{"compound": "ordered Mg0.625Hg0.375", "space_group": "P63/mcm", "system": "neutral mercury antisite on the magnesium site (8-fold site), 32-atom cell", "method": "r²SCAN", "density of states N(E) averaged over approximately EF ± 0.4 eV [states/eV per atom]": 0.276}
{"compound": "MgYLu", "space_group": "C2", "method": "GGA-PBEsol", "density of states N(E) averaged over approximately EF ± 0.4 eV [states/eV per atom]": 1.276, "E_mix (ref. MgY2 and MgLu2, both R32) [meV/atom]": 9.066}